Calculated properties

formula	symmetry	system	functional	remark	result
monoclinic Y$_{3}$Ag$_{2}$Al$_{7}$	C2/m, No. 12	zinc-on-aluminum substitution (6-fold site), 1 out of 21	r2SCAN meta-GGA	-	a-axis length 9.584 Å; unit-cell edge length b 5.532 Å; c-axis lattice parameter 9.302 Å; average of the 6 shortest interatomic distances from the doping site 2.696 Å; ΔV$_{atom}$/V$_{atom}$ -0.242 %
Si (elemental silicon)	-	(311) slab, hydrogen-terminated film, 13.1 Å thick	MACE-MPA-0 (machine-learned potential)	-	surface formation energy with respect to the bulk and H$_{2}$ molecules 0.332 J/m²
cubic LaYIrZn	F$\bar{4}$3m, No. 216	-	DFT-LDA	-	mean density of states in a window of roughly ±0.4 eV centred on E$_{F}$ 0.598 states/eV per atom
orthorhombic Zr$_{2}$Ti$_{3}$N$_{5}$ (010)	Immm, No. 71	film thickness 4.4 Å	r2SCAN meta-GGA	-	surface energy σ 1.49 J/m²
triclinic La$_{3}$SnO$_{3}$	P$\bar{1}$, No. 2	arsenic-on-oxygen substitution (site 3 of 3), 1 out of 12	r²SCAN+rVV10	-	mean density of states in a window of roughly ±0.4 eV centred on E$_{F}$ 0.194 states/eV per atom
TaSn4Se10	P-3m1	-	rev-vdW-DF2	-	mean density of states in a window of roughly ±0.4 eV centred on E$_{F}$ 0.206 states/eV per atom
orthorhombic Na$_{5}$InO$_{4}$ (001)	Pmmn, No. 59	film thickness 10.9 Å	r2SCAN meta-GGA	-	calculated E$_{g}$ (direct) 1.792 eV
monoclinic Ti$_{4}$Sb$_{4}$Te$_{3}$Se	C2, No. 5	-	r2SCAN meta-GGA	-	average distance between Te and its 4 nearest neighbours 2.916 Å; average distance between Se and its 4 nearest neighbours 2.852 Å
tetragonal FeRh$_{4}$	I4/mmm, No. 139	cobalt-on-iron substitution, 1 out of 5	DFT (PBEsol)	not the ground state	mean density of states in a window of roughly ±0.4 eV centred on E$_{F}$ 1.326 states/eV per atom; spin polarisation in the vicinity of the Fermi level 2.79 %; total magnetic moment per cell 11.89 Bohr magnetons; max. atomic spin moment m$_{s}$ 2.520 Bohr magnetons
CsTlF2	C2/m	(001) surface, 10.8 Å film	HSE06 hybrid DFT	-	surface energy σ 0.14 J/m²
trigonal SiTe (silicon monotelluride)	P$\bar{3}$m1, No. 164	iodine-on-tellurium substitution (site 3 of 3), 1 out of 24	HSE06 hybrid DFT	doubtful: it includes the strain energy of another functional's geometry	ΔE$_{sub}$ 0.81 eV
Fe2Si	P-62m	(10-10) surface, 11.1 Å film	HSE06 hybrid DFT	-	magnetic moment per atom 1.65 μ_B/atom
Ir3Ni	P4/mmm	-	r2SCAN meta-GGA	-	mean density of states in a window of roughly ±0.4 eV centred on E$_{F}$ 1.042 states/eV per atom
AuIn2Sn2Sb	R-3m	neutral Sn interstitial, 24-atom cell, from the pure elements	HSE06 hybrid DFT	doubtful: it includes the strain energy of another functional's geometry	formation energy 0.80 eV
tetragonal Ir$_{3}$Ga$_{2}$Al	P4/mmm, No. 123	indium-on-gallium substitution, 1 out of 8	AM05	doubtful: the average over energy may be far from the value at the Fermi level itself, and can even change the other way	mean density of states in a window of roughly ±0.4 eV centred on E$_{F}$ 0.275 states/eV per atom
rhombohedral MnPt$_{2}$Al$_{4}$ (0001)	R$\bar{3}$m, No. 166	film thickness 13.5 Å	PBEsol+SOC	-	work function φ 4.40 eV
rhombohedral SrNiCu$_{2}$	R$\bar{3}$m, No. 166	-	MACE-MPA-0 (machine-learned potential)	-	bulk modulus B$_{0}$ 55 GPa
HgSnBi2	R-3m	(11-20) surface, 4.4 Å film	optB86b-vdW	doubtful: it includes the strain energy of another functional's geometry	surface energy σ 0.39 J/m²
TiRh3	P63/mmc	-	rev-vdW-DF2	-	mean density of states in a window of roughly ±0.2 eV centred on E$_{F}$ 0.855 states/eV per atom
monoclinic SnGe$_{3}$C$_{4}$	Cm, No. 8	-	r2SCAN meta-GGA	-	average distance between Ge and its 2 nearest neighbours 1.983 Å; average distance between Sn and its 2 nearest neighbours 2.137 Å
tetragonal TiVGe	I4/mmm, No. 139	-	r²SCAN+D3(BJ)	-	mean density of states in a window of roughly ±0.2 eV centred on E$_{F}$ 0.508 states/eV per atom
Ag4HgGe2S7	Cc	Cu substituting for Ag (site 2 of 4), 1 in 8	PBE0	-	calculated max. energy gap near E$_{F}$ 2.258 eV; calculated occupied-unoccupied gap 2.258 eV
monoclinic GaAl$_{4}$B$_{3}$N$_{8}$	Cm, No. 8	neutral vacant nitrogen site (site 2 of 8), 32-atom simulation cell, with respect to the elemental phases	SOGGA11	doubtful: it includes the strain energy of another functional's geometry	formation energy 4.27 eV
orthorhombic MgZnC$_{2}$N$_{4}$	I2$_{1}$2$_{1}$2$_{1}$, No. 24	-	DFT (PBEsol)	-	excess enthalpy over a mechanical mixture of I$\bar{4}$2d ZnCN$_{2}$ and I$\bar{4}$2d MgCN$_{2}$ 0.754 meV/atom
CaBiBS4	C2/m	sheet, 2 layers	r²SCAN+D3(BJ)	doubtful	electron effective mass m* 0.40 m_0
trigonal KGeO$_{6}$I	P312, No. 149	neutral oxygen self-interstitial, 27-atom simulation cell, with respect to the elemental phases	vdW-DF-cx	doubtful: it includes the strain energy of another functional's geometry	formation energy 1.78 eV
tetragonal CaRhIrSn$_{2}$ (100)	P4/nmm, No. 129	film thickness 8.8 Å	r²SCAN+rVV10	doubtful: it includes the strain energy of another functional's geometry	surface energy σ 1.27 J/m²
monoclinic HfNb$_{5}$C$_{4}$	C2/m, No. 12	-	DFT (PBEsol)	-	Debye temperature from elastic constants 521.0 K
hexagonal SrCaNi$_{4}$Sn$_{2}$	P$\bar{6}$m2, No. 187	-	SevenNet-0 (machine-learned potential)	-	elastic stiffness constant C$_{44}$ 17.46 GPa; Poisson's ratio (Voigt–Reuss–Hill average) 0.299
tetragonal Ag$_{2}$CuSbTe$_{4}$	I$\bar{4}$2m, No. 121	magnesium-on-copper substitution, 1 out of 5	r2SCAN meta-GGA	-	a-axis length 6.288 Å; c-axis lattice parameter 12.91 Å; average of the 4 shortest interatomic distances from the doping site 2.818 Å; ΔV$_{atom}$/V$_{atom}$ 1.848 %
monoclinic Sr$_{3}$CaGe$_{2}$S$_{8}$	C2, No. 5	-	r2SCAN meta-GGA	-	reciprocal of the direction-averaged inverse hole effective mass 0.905 m_0; excess enthalpy over a mechanical mixture of Fddd Ca$_{2}$GeS$_{4}$ and Fddd Sr$_{2}$GeS$_{4}$ 2.630 meV/atom
trigonal Ba$_{3}$ScTi$_{2}$O$_{9}$	P$\bar{3}$m1, No. 164	neutral scandium on the titanium site, 30-atom simulation cell, with respect to the elemental phases	vdW-DF-C09	doubtful: it includes the strain energy of another functional's geometry	formation energy 1.85 eV